Task: estimate the r2SCAN+rVV10 result for pseudomorphic Ti on clean Ta-terminated θ-TaN(0001) (remark: this method missed its lab check on wetting; the slab's magnetism may be an artefact).
Answer: formation energy per atom of monolayer 1 relative to the unstrained bulk metal (negative = wetting) -0.47 eV, layer 2 addition energy per atom, relative to the equilibrium bulk metal 0.03 eV, layer 3 addition energy per atom, relative to the equilibrium bulk metal 0.03 eV, difference in surface energy between the 1 ML-covered and clean substrate, film atoms referenced to the bulk metal -1.02 J m⁻² and first-layer binding energy per atom with respect to isolated gas-phase atoms (positive if bound) 5.35 eV

Q: What does rev-vdW-DF2 give for pseudomorphic Cu on Fe(110) (remark: the same calculation in r2SCAN+rVV10 missed its lab check on wetting)?
A: The formation energy per atom of monolayer 1 relative to the unstrained bulk metal (negative = wetting) is -0.18 eV, the layer 2 addition energy per atom, relative to the equilibrium bulk metal is 0.00 eV, the layer 3 addition energy per atom, relative to the equilibrium bulk metal is 0.04 eV, the difference in surface energy between the 1 ML-covered and clean substrate, film atoms referenced to the bulk metal is -0.51 J m⁻², the first-layer binding energy per atom with respect to isolated gas-phase atoms (positive if bound) is 3.78 eV and the energy per atom to bury the first monolayer beneath the top substrate layer is 0.54 eV.

Task: estimate the r2SCAN+rVV10//rev-vdW-DF2 result for the dissociation of adsorbed AlClI into adsorbed AlI and Cl on the Al/Ir-terminated IrAl(110) surface (remark: the same calculation in rev-vdW-DF2 missed its lab check).
Answer: activation barrier relative to the adsorbed reactant 0.75 eV

Q: What does HSE06 give for vanadium replacing Sn in rutile stannic oxide (P4₂/mnm) (remark: this method missed its lab check on levels)?
A: The PL band width W(300 K) for electron capture by the +1 state is 0.63 eV.

Q: What does r2SCAN give for an In atom (bonded to 7 O; to 6 O without the defect; 2.74 Å from the defect) at interstitial H (charge -1; as a hydroxyl; nearest metals In at 2.5 Å, Zn at 2.6 Å, In at 2.7 Å, In at 2.9 Å and In at 2.9 Å) in a-InZnO (In:Zn = 2:1) (remark: such values missed their lab check, which had only other elements; a learned potential made the glass; it may ionize in a larger cell; metals trap two of the electrons, and in HSE06 such forms are almost never as stable as charge +1; includes a lasting rearrangement of the glass; the sign means little, as η is near 1)?
A: The C_Q (e²qQ/h) of ¹¹⁵In is -116 MHz and the ηQ is 0.93.

Task: estimate the rev-vdW-DF2 result for a 6-atom Ta cluster on monolayer WSe2 (lowest form found, unreacted with the surface) (remark: the same calculation in r2SCAN+rVV10 missed its lab check).
Answer: formation energy per atom with respect to bulk metal 2.73 eV, cluster binding energy per atom with respect to atoms in vacuum (> 0 if bound) 5.53 eV and reaction energy for dissociation into adsorbed fragments of 3 and 3 atoms 6.66 eV

Q: What does transition-state theory on PBE0-D3(BJ) give for the gas-phase reaction Ti(MeCp)(OiPr)3 → Ti(MeCp)(OH)(OiPr)2 + propene (remark: not checked against measurements)?
A: The log10 of the high-pressure-limit unimolecular rate constant k∞ in s⁻¹ at 200 °C is -14.1, the log10 of the high-pressure-limit unimolecular rate constant k∞ in s⁻¹ at 300 °C is -9.3 and the log10 of the high-pressure-limit unimolecular rate constant k∞ in s⁻¹ at 400 °C is -5.9.

Task: estimate the RPBE on rescaled r2SCAN geometries result for an unsupported (111) film with a thickness of 0.44 nm, made of cubic Ir (iridium) (Fm3̄m) (d = 2 ML, current parallel to [101̄], T = 300 K) (remark: not checked against measurements).
Answer: ballistic conductance per unit width 12.4 G₀/nm, ballistic Landauer conductance per cross-sectional area G/A 2.14 ×10¹⁵ S/m², specific ballistic conductance (G/A) divided by its bulk value 1.08 and relative conductivity σ/σ_bulk (constant-τ approximation, same τ for both) 0.721

Q: What does ωB97M-V/SMD//B3LYP-D4 with no outer waters give for [MoO₂F₃(H₂O)]⁻ in aqueous solution (distorted octahedral structure, 2S + 1 = 1)?
A: The IAO partial charge of Mo is 2.00 e, the average IAO charge per F ligand is -0.61 e, the mean IAO partial charge per oxo oxygen is -0.63 e, the aqua ligand charge (IAO) is 0.10 e and the q_IAO(most positive H) is 0.428 e.

Q: What does r2SCAN give for the hcp Ru(0001) / Sc-terminated CrB-type ScSi(010) junction (from bottom to top, 9:4 cell coincidence, strain no more than 2.1%, close-packed rows aligned) (remark: an idealized interface; a lower structure may exist)?
A: The σ_Bader(Ru, bottom) is -4.0 e/nm² and the net areal Bader charge of the upper ScSi layer is 4.0 e/nm².

Task: estimate the rev-vdW-DF2 result for CHCOH adsorbed on Rh(211) (remark: this method missed its lab check on binding energies).
Answer: adsorption free energy in the harmonic approximation at 200 °C and 10 Pa -2.41 eV, adsorption free energy in the harmonic approximation at 300 °C and 10 Pa -2.13 eV and adsorption free energy in the harmonic approximation at 400 °C and 10 Pa -1.85 eV

Q: What does rev-vdW-DF2 give for CF₃(ads) → CF₂(ads) + F(ads) on the Ru(0001) surface?
A: The length of the breaking F-C bond in the transition state is 1.83 angstrom, the transition-state imaginary-mode wavenumber with immobile slab atoms, sign dropped is 281 cm^-1, the net charge on the adsorbate at the saddle point (Bader partitioning) is -0.59 e and the zero-point energy correction to the forward activation energy is -0.03 eV.

Task: estimate the ωB97M-V//r2SCAN+rVV10 result for the reaction Zn(THF)* + THF(g) → Zn(THF)2* at a top Zn atom (originally bonded to 4 F and 1 O) on fluorinated wz-ZnO(101̄0), 11.9 F nm⁻² (1.34 nm² supercell) (remark: not checked against measurements; the surface is metastable, as it has a lower form).
Answer: ligand-uptake reaction energy -1.21 eV

Task: estimate the PBEsol on HSE06 geometries result for interstitial Ag in α-quartz SiO2 (P3221) (charge 0, spin 1/2, about C2 symmetry, nucleus: O with 2 Si at 1.63 to 1.64 Å and 1 Ag at 2.36 Å, 2.36 Å from the atom with the most spin, mean of 2 alike) (remark: this charge is never the stable one).
Answer: a_iso(¹⁷O) -28.4 MHz, anisotropic part b of the ¹⁷O hyperfine interaction (A∥ = a_iso + 2b) -2.19 MHz, ¹⁷O CQ -5.11 MHz and net spin within the atom's Voronoi cell 0.022 electrons

Task: estimate the LC-ωPBE-D3(BJ)/SMD//B3LYP-D4 result for NH₃-assisted hydrolysis of the Si–N bond in the silicon nitride cluster model Si(OH)₃-N(SiH₃)₂ in aqueous solution (microsolvated by 3 extra waters, 1 mol/L etchant, associative route) (remark: this method missed its lab check; the change with temperature is unreliable; ωB97M-V's Si-N barriers are far below those from measured etch rates).
Answer: log10 of the reaction rate per bond in 1/s from the Eyring equation at 80 °C with 1 M etchant 0.5

Task: estimate the HSE06 result for oxygen interstitial in melt-quenched amorphous InGaZnO₄ (270 K/ps) (at a site where it rests at charge 0 as a peroxide ion, with O bonded to Zn at 2.00 Å, In at 2.07 Å, Ga at 2.30 Å, and O bonded to Ga at 1.95 Å, In at 2.31 Å, In at 2.56 Å, Fermi level at the conduction band minimum, against ½O2) (remark: a learned potential made the glass; not checked against measurements, and a related check on crystals missed; one site in one model; includes a lasting rearrangement of the glass).
Answer: ΔEf (charge -2) -0.91 eV

Task: estimate the rev-vdW-DF2 result for CH₂CHCH_ads → CHCHCH_ads + H_ads on silicon-terminated tetragonal WSi₂(112) (remark: this method missed its lab check).
Answer: activation barrier relative to the adsorbed reactant 1.51 eV

Q: What does PBE0-D3(BJ)//ωB97X-D3(BJ) give for the gas-phase dissociative electron attachment e⁻ + ZnMe(NHtBu) → Zn(NHtBu) + CH3⁻ (remark: not checked against measurements)?
A: The minimum energy thermochemically required for the reaction at 0 K is 3.22 eV.

Task: estimate the r2SCAN+rVV10 result for a wurtzite Al₀.₇₅Y₀.₂₅N(0001) film sandwiched between Ta-terminated TaN(111) electrodes under short-circuit conditions (8 cation monolayers, alloy ordered with zigzag chains of the minor cation, misfit taken up by straining the rocksalt TaN, atomically abrupt interfaces, no domain walls, numbering starts at the interface with negative polarization charge) (remark: not checked against measurements; the electrode is strained by up to 7.8%; an electrode reconstructed).
Answer: DOS(EF) of cation plane 1 0.051 per eV per cation, DOS(EF) of cation plane 2 0.0037 per eV per cation, DOS(EF) of cation plane 3 0.00060 per eV per cation, DOS(EF) of cation plane 4 5.4e-05 per eV per cation, DOS(EF) of cation plane 5 2.8e-05 per eV per cation and DOS(EF) of cation plane 6 0.00027 per eV per cation

Task: estimate the HSE06 on r2SCAN geometries result for an O atom (bonded to 3 In and 1 Zn; 3.26 Å from the defect) at an O vacancy (charge +2; the missing O was bonded to 1 In, 1 Ga and 2 Zn; nearest metals Zn at 2.0 Å, Zn at 2.3 Å, In at 2.6 Å, Ga at 2.9 Å and Ga at 3.2 Å) in amorphous In-Ga-Zn-O (In:Ga:Zn = 5:1:3) (remark: such values missed their lab check; a learned potential made the glass; includes a lasting rearrangement of the glass).
Answer: ¹⁷O NMR quadrupolar coupling parameter C_Q 2.42 MHz

Task: estimate the r2SCAN+rVV10 result for the reaction Si-N + HBr → Si-Br + H-N of one molecule with one Si-N bond in amorphous Si₂N₂O network (at one 1.73 Å bond picked for a low transition state, with the attacked Si bonded to 1 O and 3 N, and the leaving N to 3 Si at angles of 93° and 156° to the bond, before the molecule comes) (remark: a learned potential made the glass).
Answer: net Bader charge of the silicon atom under attack 3.10 e and Bader charge q(N) of the leaving atom -2.31 e

Q: What does DD-PBE0 on HSE06 geometries give for Co replacing Si in 4H-silicon carbide (4H polytype, charge -1, spin 2, on the hexagonal site of Si, about Cs symmetry, nucleus: Co with 4 C at 1.98 to 2.00 Å, part of the defect and with the most spin) (remark: transition-metal guests' couplings missed their lab check; the ground state is unsure; the orbital term is left out, and may be large)?
A: The isotropic HFC a_iso for cobalt-59 is -80.1 MHz and the b(⁵⁹Co) (defined by A∥ = a + 2b) is 40.4 MHz.

Q: What does PBE0-D3(BJ)/SMD//B3LYP-D4 give for HF-assisted hydrolysis of the Si–N bond in the silicon nitride cluster model SiF₃-NHSiH₃ in aqueous solution (microsolvated by 3 extra waters, 1 mol/L etchant, associative route) (remark: this method missed its lab check; another path, with a much lower barrier, may be taken instead; rough, as its top isn't a saddle; ωB97M-V's Si-N barriers are far below those from measured etch rates)?
A: The largest free energy barrier at 25 °C measured from the reactants or any preceding minimum is 30.1 kJ mol⁻¹ and the log10 of the reaction rate per bond in 1/s from the Eyring equation at 25 °C with 1 M etchant is 7.5.

Task: estimate the ωB97M-V//ωB97X-D3(BJ) result for the HfH(CH₃O)₃···AlH₂(CH₃O) product complex formed by gas-phase ligand exchange between Hf(CH₃O)₄ and AlH₃ (spin singlet) (remark: not checked against measurements).
Answer: enthalpy relative to the separated reactants at 298 K -181.6 kJ mol⁻¹